Compound & Symmetry & System & Functional & Defect formation enthalpy ΔH$_f$ [eV] \\
\hline
Pt5In3 & Cmmm & neutral Pt vacancy, Pt-rich & r2SCAN meta-GGA & 0.65 \\
LiSi$_6$N$_4$ & P1 & neutral N vacancy (VN), N-rich & r2SCAN meta-GGA & 4.14 \\